Computed values

MgSnP2 [P3m1, no. 156] was studied in SevenNet-l3i5 (machine-learned potential), where its energy of formation equals -0.3 eV per atom.

Ta3MoO6 [R3] was studied in PBE (remark: doubtful: it includes the strain energy of another functional's geometry), where its energy of formation equals -1.9 eV per atom.

Within PBE+D3(BJ), ordered WS1.5Se0.5 [R3m, no. 160] is found to have an energy of formation of -0.8 eV per atom.

Within PBE, CoNi3Ge2Si2 [Pm] is found to have an energy of formation of -0.4 eV per atom.